When Nb3V8Sb (space group P3m1) is calculated with r2SCAN meta-GGA, the L* value is 82, the a* (CIELAB colour) is 0.00, the CIELAB b* is 1 and the CIELAB chroma is 1. We ran r2SCAN meta-GGA on CaPdCuSi2 (space group I-4m2) and found that its reflectance (λ = 450 nm) is 36 %, its reflectance (λ = 550 nm) is 48 %, its reflectance (λ = 633 nm) is 62 % and its reflectance (λ = 650 nm) is 62 %.